model SiOCH: methylated a-SiO₂, 2.8 Si-CH₃ nm⁻², 1.4 OH nm⁻², full inhibitor layer of phenylphosphonic acid (bound by PhPO3H2 + OH* → PC6H6O3* + H2O), 1.45 nm² cell, 0.7 molecules per nm² / r²SCAN+rVV10 (remark: another form might fill its gaps; one patch of a glass that a learned potential made; the slab may have a lower form; this layer may not form) / absolute energy of the slab's highest occupied level (vs. vacuum): -6.72 eV / slab CBM vs. vacuum: -1.76 eV
unpassivated (100) surface of silicon with p(2×2)-ordered asymmetric dimers, etch step SF4(g) → F (on 1 Si) + SF3 (on 1 Si) (SF4 breaking its S-F bond), 1.18 nm² cell / r²SCAN+rVV10 (remark: its k-points omit Γ, so the gap may be too wide) / highest occupied level of the slab relative to the vacuum level before reaction: -5.35 eV / vacuum-referenced lowest unoccupied eigenvalue of the slab prior to the step: -4.90 eV
clean β-Si₃N₄(101̄0) surface, etch step HBr(g) → Br (on 1 Si) + H (on 1 N) (HBr splitting its H-Br bond, starting over Si and N), 1.32 nm² cell / r²SCAN+rVV10 / highest occupied level of the slab relative to the vacuum level before reaction: -5.13 eV / vacuum-referenced lowest unoccupied eigenvalue of the slab prior to the step: -3.27 eV / dipole change Δμ per cell along the outward surface normal (TS minus starting surface): 0.39 e Å
pristine α-Al₂O₃(0001), etch step *Al + *OH + HBr(g) → *Al-Br + H2O(g) (HBr turning OH into H2O; once the site has reacted with 1 HBr), 1.37 nm² cell / r²SCAN+rVV10 / highest occupied level of the slab relative to the vacuum level before reaction: -6.95 eV / vacuum-referenced lowest unoccupied eigenvalue of the slab prior to the step: -1.95 eV / dipole change Δμ per cell along the outward surface normal (TS minus starting surface): 0.10 e Å